DFT results

## CsNaOsO4 (space group I-4)
DFT-HSE06 results
electron effective mass m*: 4.59 m_e